Computed values

amorphous gallium zinc oxide with an atomic Ga:Zn ratio of 2:1, Ga atom (bonded to 5 O at 1.84 to 2.10 Å), pristine structure from quench run 8 by r2SCAN with semicore states (remark: such values missed their lab check; a learned potential made the glass) -> C_Q(⁷¹Ga) -20.0 MHz
amorphous mixed oxide of indium, gallium and zinc in the atomic proportions 1:4:1, Ga atom (bonded to 4 O; to 5 O without the defect; 2.50 Å from the defect) at interstitial H (charge -1; as a hydroxyl; nearest metals Ga at 2.5 Å, Ga at 2.5 Å, Ga at 2.7 Å, Ga at 2.9 Å and Zn at 2.9 Å) by LAK on r2SCAN geometries (remark: such values missed their lab check; a learned potential made the glass; metals trap two of the electrons, and in HSE06 such forms are almost never as stable as charge +1; includes a lasting rearrangement of the glass) -> C_Q(⁷¹Ga) -21.7 MHz
amorphous indium gallium oxide with an atomic In:Ga ratio of 1:5, Ga atom (bonded to 5 O; 2.76 Å from the defect) (the lower in coupling of 2 such) at interstitial H (charge -1; as a hydroxyl; nearest metals Ga at 2.6 Å, Ga at 2.6 Å, Ga at 2.8 Å, Ga at 2.8 Å and In at 3.0 Å) by r²SCAN (remark: such values missed their lab check; a learned potential made the glass; the structure isn't a minimum in HSE06; metals trap two of the electrons, and in HSE06 such forms are almost never as stable as charge +1; includes a lasting rearrangement of the glass) -> C_Q(⁷¹Ga) -18.1 MHz, electric field gradient asymmetry parameter 0.79
amorphous In-Ga oxide (In:Ga = 1:1), Ga atom (bonded to 4 O; to 5 O without the defect; 2.94 Å from the defect) at an O vacancy (charge +2; the missing O was bonded to 1 In and 2 Ga; nearest metals Ga at 1.7 Å, Ga at 1.8 Å, In at 2.1 Å, Ga at 2.9 Å and Ga at 3.2 Å) by HSE06 on r2SCAN geometries (remark: such values missed their lab check; a learned potential made the glass; includes a lasting rearrangement of the glass) -> C_Q(⁷¹Ga) 15.7 MHz
amorphous In-Ga-Zn oxide (In:Ga:Zn = 2:3:1), Ga atom (bonded to 5 O at 1.85 to 2.02 Å), defect-free, quenched sample 3 by LAK on r2SCAN geometries (remark: such values missed their lab check; a learned potential made the glass) -> C_Q(⁷¹Ga) -11.9 MHz
amorphous gallium zinc oxide with an atomic Ga:Zn ratio of 5:1, Ga atom (bonded to 5 O at 1.84 to 2.34 Å), pristine structure from quench run 8 by LAK on r2SCAN geometries (remark: such values missed their lab check; a learned potential made the glass; the sign means little, as η is near 1) -> C_Q(⁷¹Ga) 11.0 MHz
amorphous mixed oxide of indium, gallium and zinc in the atomic proportions 1:2:1, Ga atom (bonded to 6 O; to 4 O without the defect; 3.71 Å from the defect) at an O vacancy holding two H (charge 0; as two H on metals; the missing O was bonded to 2 Ga and 1 Zn; nearest metals Ga at 1.7 Å, Zn at 2.6 Å, Ga at 2.6 Å, Ga at 3.1 Å and Ga at 3.1 Å) by HSE06 on r2SCAN geometries (remark: such values missed their lab check; a learned potential made the glass; includes a lasting rearrangement of the glass) -> C_Q(⁷¹Ga) -30.8 MHz
a-InGaZnO4 cooled at a rate of 3 × 10¹² K/s, Ga atom (with a share of the trapped electrons; neighbours O at 1.89, 1.89 and 1.99 Å; nearest metal Zn at 2.50 Å; 1.43 Å from the defect) at an O vacancy with one H 2.4 Å away (charge -1; as H on metal; the missing O was bonded to 2 Ga and 1 Zn; the metals nearest to the vacant site are Zn at 1.4 Å, Ga at 1.4 Å, Ga at 2.0 Å, Zn at 3.4 Å and Zn at 3.7 Å) by HSE06 on r2SCAN geometries (remark: such values missed their lab check; a learned potential made the glass; it may ionize in a larger cell; metals trap two of the electrons, and in HSE06 such forms are almost never as stable as charge +1) -> C_Q(⁷¹Ga) -24.9 MHz, electric field gradient asymmetry parameter 0.73
amorphous indium gallium oxide with an atomic In:Ga ratio of 1:2, Ga atom (bonded to 4 O at 1.82 to 1.98 Å), pristine structure from quench run 7 by r2SCAN with semicore states (remark: such values missed their lab check; a learned potential made the glass) -> C_Q(⁷¹Ga) -16.0 MHz
amorphous In-Ga-Zn oxide (In:Ga:Zn = 2:1:3), Ga atom (bonded to 4 O; 3.74 Å from the defect) at an O vacancy (charge +2; the missing O was bonded to 2 In and 1 Zn; nearest metals Zn at 2.3 Å, In at 2.3 Å, In at 2.8 Å, In at 3.1 Å and In at 3.2 Å) by LAK on r2SCAN geometries (remark: such values missed their lab check; a learned potential made the glass) -> C_Q(⁷¹Ga) -13.5 MHz
amorphous In-Ga-Zn oxide (In:Ga:Zn = 5:1:6), Ga atom (bonded to 4 O; 2.94 Å from the defect) at interstitial H (charge +1; as a hydroxyl; nearest metals In at 2.6 Å, In at 2.7 Å, In at 2.7 Å, Zn at 2.9 Å and Ga at 2.9 Å) by LAK on r2SCAN geometries (remark: such values missed their lab check; a learned potential made the glass; includes a lasting rearrangement of the glass) -> C_Q(⁷¹Ga) 25.5 MHz
amorphous In-Ga-Zn oxide (In:Ga:Zn = 1:3:6), Ga atom (bonded to 4 O; 3.07 Å from the defect) (the higher in coupling of 2 such) at an O vacancy (charge +2; the missing O was bonded to 1 Ga and 2 Zn; nearest metals Zn at 2.3 Å, Zn at 2.4 Å, Zn at 2.9 Å, Ga at 3.0 Å and Ga at 3.1 Å) by HSE06 on r2SCAN geometries (remark: such values missed their lab check; a learned potential made the glass; includes a lasting rearrangement of the glass) -> C_Q(⁷¹Ga) 18.5 MHz
amorphous In-Ga-Zn oxide (In:Ga:Zn = 2:1:1), Ga atom (bonded to 5 O at 1.89 to 2.02 Å), defect-free, quenched sample 8 by r2SCAN with semicore states (remark: such values missed their lab check; a learned potential made the glass) -> C_Q(⁷¹Ga) 17.9 MHz
amorphous gallium zinc oxide with an atomic Ga:Zn ratio of 1:1, Ga atom (bonded to 4 O; 3.65 Å from the defect) at an O vacancy holding one H (charge +1; as H on metal; the missing O was bonded to 1 Ga and 3 Zn; nearest metals Zn at 2.0 Å, Zn at 2.0 Å, Ga at 2.1 Å, Zn at 2.1 Å and Ga at 3.2 Å) by HSE06 on r2SCAN geometries (remark: such values missed their lab check; a learned potential made the glass) -> C_Q(⁷¹Ga) 23.2 MHz
amorphous In-Ga-Zn oxide (In:Ga:Zn = 3:2:1), Ga atom (bonded to 5 O; 3.77 Å from the defect) at interstitial H (charge -1; as a hydroxyl; nearest metals In at 2.6 Å, Ga at 2.6 Å, In at 2.6 Å, In at 2.6 Å and Ga at 2.9 Å) by HSE06 on r2SCAN geometries (remark: such values missed their lab check; a learned potential made the glass; it may ionize in a larger cell; metals trap two of the electrons, and in HSE06 such forms are almost never as stable as charge +1) -> C_Q(⁷¹Ga) 8.8 MHz
amorphous mixed oxide of indium, gallium and zinc in the atomic proportions 2:1:2, Ga atom (bonded to 4 O at 1.81 to 1.92 Å), pristine structure from quench run 5 by r2SCAN with semicore states (remark: such values missed their lab check; a learned potential made the glass; the sign means little, as η is near 1) -> C_Q(⁷¹Ga) 20.9 MHz
amorphous Ga2O3 (a-Ga2O3), Ga atom (bonded to 4 O; 3.78 Å from the defect) at an O vacancy with one H 2.3 Å away (charge -1; as H on metal; the missing O was bonded to 3 Ga; the metals nearest to the vacant site are Ga at 1.0 Å, Ga at 1.7 Å, Ga at 3.0 Å, Ga at 3.5 Å and Ga at 3.6 Å) by r²SCAN (remark: such values missed their lab check; a learned potential made the glass; metals trap two of the electrons; includes a lasting rearrangement of the glass) -> C_Q(⁷¹Ga) -27.9 MHz, electric field gradient asymmetry parameter 0.77
amorphous mixed oxide of indium, gallium and zinc in the atomic proportions 1:3:2, Ga atom (bonded to 4 O; 3.12 Å from the defect) at interstitial H (charge -1; as a hydroxyl; nearest metals Zn at 2.6 Å, Zn at 2.7 Å, Ga at 2.7 Å, In at 2.8 Å and Ga at 2.9 Å) by HSE06 on r2SCAN geometries (remark: such values missed their lab check; a learned potential made the glass; metals trap two of the electrons, and in HSE06 such forms are almost never as stable as charge +1) -> C_Q(⁷¹Ga) -18.6 MHz
amorphous mixed oxide of indium, gallium and zinc in the atomic proportions 1:1:4, Ga atom (neighbours O at 1.83, 1.85 and 1.87 Å; H at 1.63 Å; nearest metal Zn at 2.97 Å; 1.63 Å from the defect) at an O vacancy holding two H (charge 0; as two H on metals; the missing O was bonded to 1 In, 1 Ga and 2 Zn; nearest metals Ga at 1.8 Å, Zn at 2.1 Å, In at 2.4 Å, Zn at 2.6 Å and Ga at 3.3 Å) by HSE06 on r2SCAN geometries (remark: such values missed their lab check; a learned potential made the glass; the sign means little, as η is near 1) -> C_Q(⁷¹Ga) -6.6 MHz, electric field gradient asymmetry parameter 0.81